Calculated properties

LAK ΔSCF on r²SCAN geometries run on amorphous SiO2 sandwiched between TaN(001) electrodes with 4.0 additional O atoms/nm², Si atom (bonded to 3 O at 1.63 to 1.65 Å and 1 Si at 2.41 Å; 1.5 Å from the defect's centre; 3.0 Å into the amorphous SiO2 from the electrode's outer plane) at an O vacancy (3.9 Å into the amorphous SiO2 from the electrode's outer plane) in a stack (remark: atoms' shifts narrowly missed their lab check; one small model of the interface; the frozen core made Si's shifts 12% too large in test molecules) finished: core-level Si 2p binding-energy shift (relative to the same atom without the defect) = -0.44 eV
HSE06 ΔSCF run on amorphous Al2O3/amorphous SiO2 heterostructure, Si atom (bonded to 4 O at 1.58 to 1.65 Å; 3.1 Å from the defect's centre; 6.1 Å into the amorphous SiO2 from the other interface) at an O vacancy (charge +2; 4.8 Å into the amorphous SiO2 from the interface) in a stack (remark: atoms' shifts narrowly missed their lab check; one small model of the interface; atoms move off their sites; the frozen core made Si's shifts 12% too large in test molecules) finished: core-level Si 2p binding-energy shift (relative to the mean line inside the amorphous SiO2 without the defect) = 1.05 eV
HSE06 ΔSCF on r²SCAN geometries run on monoclinic zirconium(IV) oxide, Si–Si defect pair (Si_Zr–Si_Zr), charge 0, atom: Si with 4 O at 1.65 to 1.67 Å, part of the defect (remark: such values missed their lab check; the frozen core may make Si's shifts 10 to 20% too large) finished: core-level Si 2p binding-energy shift (relative to Si on Zr's site at charge 0) = -0.60 eV
PBEsol ΔSCF on HSE06 geometries run on Si3N4 on the polar faces of GaN, Si atom (bonded to 4 N at 1.72 to 1.82 Å; 3.0 Å from the defect's centre; 4.1 Å into the amorphous Si3N4 from the interface at the Ga face (0001) of GaN) at an N vacancy (charge +3; 5.1 Å into the amorphous Si3N4 from the interface at the Ga face (0001) of GaN) in a stack (remark: atoms' shifts narrowly missed their lab check; one small model of the interface; includes a wider rearrangement of the stack; a lower structure may be missing; the frozen core made Si's shifts 12% too large in test molecules) finished: core-level Si 2p binding-energy shift (relative to the same atom without the defect) = 1.46 eV, initial-state part of the Si 2p shift (relative to the same atom without the defect) = 1.53 eV, final-state (screening) part of the Si 2p shift (relative to the same atom without the defect) = -0.07 eV